Computed values

H solute at the Σ3 (111)[1-10] STGB in fcc Rh, most stable interstitial site, one solute atom per 0.75 nm²
functional: r²SCAN
remark: this method missed its lab check
solute trapping energy relative to an interstitial site in bulk Rh, negative if trapped: 0.00 eV

non-crystalline InGaZnO4, O atom (bonded to 1 In, 1 Ga and 1 Zn; 2.75 Å from the defect) at an O vacancy holding one H (charge -1; as H on metal; the missing O was bonded to 1 Ga and 2 Zn; nearest metals Zn at 1.9 Å, Ga at 2.0 Å, Zn at 2.1 Å, Ga at 2.6 Å and Zn at 2.9 Å)
functional: r²SCAN
remark: not checked against measurements; a learned potential made the glass; metals trap two of the electrons, and in HSE06 such forms are almost never as stable as charge +1; includes a lasting rearrangement of the glass; without the cell's charged background, about 0.2 eV higher per unit of positive charge; with the core hole its sign may differ
ΔEB(O 1s, initial state) with respect to the pristine-film O average: -0.10 eV
initial-state ΔBE(O 1s) vs. the same atom without the defect: 0.17 eV